Computed values

conversion of [TaO(OH)$_{3}$(H$_{2}$O)$_{2}$] to [TaO(C$_{4}$H$_{5}$O$_{4}$)(OH)$_{2}$(H$_{2}$O)$_{2}$] in water with uptake of C$_{4}$H$_{6}$O$_{4}$ and release of H$_{2}$O, ligand, in any protonation state: succinate / LC-ωPBE-D3(BJ)/SMD//B3LYP-D4 with no outer waters (remark: not checked against measurements, and ωB97M-V/SMD's mean absolute error on binding constants is 8.1 log units) / log10 of the equilibrium constant at 25 °C: 4.2
OH-terminated amorphous SiO$_{2}$ (4.1 OH nm⁻²), reaction [C2H3O2]* + Hf(NMe2)4 → NMe2* + [C2H3O2]Hf(NMe2)3 (Hf(NMe2)4 = tetrakis(dimethylamido)hafnium) at a full inhibitor layer of acetic acid (bound by AcOH + OH* → C2H3O2* + H2O; 3.4 per nm²), less one molecule per cell,, slab cell with a surface area of 1.45 nm² / optB88-vdW//r2SCAN+rVV10 (remark: not checked against measurements; one patch of a glass that a learned potential made; the slab has a lower form) / reaction energy (from the separated reactants to the adsorbed products): -1.77 eV / reaction energy (from the separated reactants to the separated products): -0.58 eV
AlSb (F$\bar{4}$3m), glide on (111) with slip vector 1/2[1$\bar{1}$0], shuffle set, 2% biaxial compressive strain in the slip plane / r²SCAN (remark: not checked against measurements) / unstable stacking fault energy (also relaxed sideways): 875 mJ/m² / fraction of the slip at the energy's maximum (also relaxed sideways): 0.5
pair of neutral K and Tl atoms in vacuum, lowest potential curve found, separated-atom asymptote set to zero / scalar-relativistic CCSD(T) (remark: not checked against measurements) / interaction energy (0.4 Å apart): 4135.6 eV / interaction energy (0.45 Å apart): 2936.7 eV / interaction energy (0.5 Å apart): 2143.2 eV / interaction energy (0.6 Å apart): 1222.5 eV / interaction energy (0.7 Å apart): 721.4 eV / interaction energy (0.8 Å apart): 436.8 eV